Calculated properties

compound  case  functional  remark  result
the gas-phase protolysis ZnCl2 + HN(CH3)2 → Zn(N(CH3)2)Cl + HCl  -  CCSD(T)//ωB97X-D3(BJ)  -  enthalpy change of the reaction at 298 K 106.5 kJ/mol
clean Si(001)-(2×1) surface, ε$_{xx}$ = ε$_{yy}$ = −1.5%  reaction In (second layer) + Si (top layer) → In (top layer) + Si (second layer) (direct exchange between the top two layers; the two bonded atoms swap places directly, with no adatom or vacancy to help), 2.29 nm² surface cell  HSE06-D3(BJ)//r²SCAN+rVV10  not checked against measurements; its electronic state is in doubt; the surface rearranged as it relaxed  activation energy barrier (E$_a$) 0.95 eV; activation energy of the reverse reaction 1.64 eV
CdSnO$_3$ in its ilmenite form  at zero stress  HSE06 on r²SCAN+rVV10 geometries  not checked against measurements; the ilmenite-type cell's phonons weren't tested  relative energy (perovskite = 0) -110.3 meV per formula unit
a free-standing (100) film of 5 cation layers cut from body-centred tetragonal (P42/mnm) GaN  indexed on a 5.5 × 5.5 × 3.2 Å cell, bare  r²SCAN+rVV10  not checked against measurements; the k-mesh can miss a band edge  mean electron affinity χ of the two faces, referenced to the bulk conduction band minimum 3.66 eV
the gas-phase reaction MoCpMe(CO)3 + H2 → MoHMe(CO)3 + CpH  -  r²SCAN-D4//PBE0-D3(BJ)  not checked against measurements; the saddle lies below the separated products; oxidative addition wasn't searched  ΔH‡ (298 K), one step, relative to separated reactants 227.7 kJ/mol
O interstitial in amorphous In-Zn-O (In:Zn = 2:1)  charge 0, as a peroxide ion, with O bonded to Zn at 2.03 Å, In at 2.18 Å, Zn at 2.44 Å, and O bonded to Zn at 2.09 Å, In at 2.28 Å, In at 2.56 Å  r2SCAN meta-GGA  a learned potential made the glass  bond length d(O-O) 1.504 Å; highest harmonic vibrational frequency of the defect atoms (host fixed) 828 cm⁻¹; average net Bader charge on that O -0.71 e
step from cyclo[C(CHCH$_2$)CHCHCHCH]* and O* (initial state) to cyclo[C(CHCH)CHCHCHCH]* and OH* (final state) on the Rh(211) facet  -  RPBE//rev-vdW-DF2  not checked against measurements  reaction energy E$_{rxn}$, non-interacting separate adsorbates 0.40 eV
SiBr$_2$Cl$_2$ adsorbed on Si-terminated t-MoSi$_2$(112)  -  rev-vdW-DF2  this method missed its lab check  surface binding energy of the adsorbate, E$_b$ (negative if bound) -0.49 eV; formation energy relative to HCl(g), SiH$_4$(g), HBr(g) and H$_2$(g) -3.55 eV
gas-phase ion-pair dissociation e⁻ + ZrCl$_2$(NH$_2$) → ZrCl(NH$_2$)⁺ + Cl⁻ + e⁻  -  PBE0-D3(BJ)//ωB97X-D3(BJ)  not checked against measurements  thermochemical reaction threshold ΔE(0 K) 8.39 eV
neutral Li atom interacting with a neutral Cr atom in vacuum  lowest electronic state found, head-on collision, vs. center-of-mass energy  scalar-relativistic CCSD(T)  not checked against measurements  distance of closest approach at 10 eV 1.144 Å; distance of closest approach at 30 eV 0.874 Å; distance of closest approach at 100 eV 0.621 Å; distance of closest approach at 300 eV 0.4177 Å; distance of closest approach at 1000 eV 0.2572 Å; distance of closest approach at 3000 eV 0.1443 Å
InCl3 adsorbed on bare CoSi2(111), ending in a Si-Co-Si trilayer  coverage 0.91 per nm², intact  r²SCAN+rVV10  not checked against measurements; counts from the monomer, though the vapour can be largely dimers; at best metastable, as a reacted form is lower in r2SCAN+rVV10  adsorption energy, negative when adsorption is favourable -2.68 eV
clean Ru(0001) surface  reaction RuCpEt(CO)2 → Ru(C5H5)Et(CO)* + CO* (RuCpEt(CO)2 = dicarbonyl(cyclopentadienyl)(ethyl)ruthenium) at a full inhibitor layer of acetylacetone (enol) (bound by Hacac → C5H7O2* + ½ H2; 2.5 per nm²), less one molecule per cell,, 1.57 nm² supercell  r²SCAN+rVV10  not checked against measurements  reaction energy to the adsorbed products, relative to the separated reactants -1.70 eV